DFT results

r²SCAN+SOC run on O9ScSr3Ti2 [P-3m1, #164], neutral titanium vacancy, 30-atom supercell finished: density of states within about 0.4 eV of the Fermi level = 0.818 states/eV per atom
PBE0 run on GeRb2Zn [Cmcm, #63] finished: theoretical widest gap near the Fermi level = 1.574 eV, theoretical gap between filled and empty levels = 1.574 eV
r²SCAN run on SrLaAgSe3 [P21/m], (100) surface, 7.6 Å film finished: electron affinity = 3.5 eV
r²SCAN run on Al2PtRu [P4/mmm, #123], nickel substitutional on platinum, 1/8 substitution finished: substitution energy = 0.9 eV
r²SCAN run on CdS6Te2Zn7 [P3m1, #156], iodine substitutional on tellurium (site 1 of 2), dopant: I, 25% finished: lattice constant a = 3.968 Å, lattice constant c = 26.64 Å, mean distance from the doped site to its 4 nearest neighbours = 2.903 Å, change in volume per atom = 1.243 %
HSE run on (10-10) Ga4LaNiRh2 surface [R-3m, #166], 3.6 Å thick film finished: theoretical band gap = 0.0 eV
r²SCAN+D3(BJ)+SOC run on Al5AsPSb3 [Imm2, #44] (remark: doubtful: it includes the strain energy of another functional's geometry) finished: energy of formation = -0.4 eV per atom
r²SCAN run on AgO4PtSc [Imma, #74], neutral oxygen vacancy (next to 1 Ag, 1 Pt and 2 Sc), 28-site supercell, all Δμ = 0 relative to the elemental phases finished: defect formation energy = 2.7 eV
GGA-PBEsol run on Ca2CoNiN2 [Pmmm], neutral He interstitial, 24-atom cell (remark: doubtful) finished: spin polarisation near the Fermi level = 0.50 %, net spin moment of the cell = 0.716 μB, largest spin moment on one atom = 0.974 μB
r²SCAN run on CMoN4Nb4 [P3m1, #156], tantalum substitutional on niobium (site 2 of 4), 1/16 substitution finished: density of states within about 0.4 eV of the Fermi level = 0.168 states/eV per atom
PET-OMat-S (machine-learned potential) run on CrSbSe [P213, #198] finished: lowest optical phonon at the zone centre (negative if imaginary) = 72.30 cm⁻¹
r²SCAN+SOC run on (110) AuRu4Sc5 surface [P4/mmm, #123], 4.5 Å thick film (remark: doubtful) finished: density of states within about 0.2 eV of the Fermi level = 0.618 states/eV per atom
HLE16 run on S4Se2TiZr2 [Cm, #8], neutral sulfur vacancy (site 4 of 4), 36-atom supercell finished: net spin moment of the cell = 2.002 μB, largest spin moment on one atom = 0.895 μB
GGA-PBEsol run on MnSiSr [P4/nmm, #129] finished: volume = 23 Å³ per atom
r²SCAN+SOC run on AlGa4InSb6 [P2, #3], tin substitutional on antimony (next to 1 Al, 2 Ga and 1 In), 1/24 substitution (remark: doubtful: it includes the strain energy of another functional's geometry) finished: substitution energy = 0.8 eV
GGA-PBEsol run on YTa3N6 [P21/m], As substituting for N (site 6 of 6), 1 in 24 (remark: doubtful: the cell isn't fully relaxed) finished: theoretical widest gap near the Fermi level = 0.305 eV, theoretical gap between filled and empty levels = 0.305 eV
GGA-PBEsol run on (001) AgAu surface [Pmma, #51], 10.0 Å thick film finished: surface energy = 1.0 J/m²
BEEF-vdW run on GeNi2SbZr2 [Fdd2, #43], hafnium substitutional on zirconium, 1/8 substitution finished: density of states within about 0.4 eV of the Fermi level = 0.409 states/eV per atom
r²SCAN run on Cu4Si4Yb3 [C2/m, #12], arsenic substitutional on silicon (6-fold site), 1/12 substitution (remark: doubtful: two programs disagree under PBEsol) finished: substitution energy = -0.9 eV
MACE-MPA-0 (machine-learned potential) run on LaPPd [P63/mmc, #194], zinc substitutional on palladium, 1/8 substitution finished: substitution energy = 1.0 eV
r²SCAN run on (010) SeZn surface [Pmmn, #59], 12.3 Å thick film finished: surface energy = 0.2 J/m² [experiment: SeZn (F-43m): surface energy = 0.6 J/m² ((110) face, fracture energy, fracture experiments)]
GGA-PBEsol run on TlTm, (110) surface slab, approximately 11 Å thick, with Hg on the outermost Tl sites finished: net moment = 0.6 μB per atom
r²SCAN run on HfNiSi3W [Pm, #6] finished: density of states within about 0.4 eV of the Fermi level = 0.405 states/eV per atom
GGA-PBEsol run on (010) Ni5Ta2 surface [Ibam, #72], 10.9 Å thick film finished: density of states within about 0.2 eV of the Fermi level = 0.906 states/eV per atom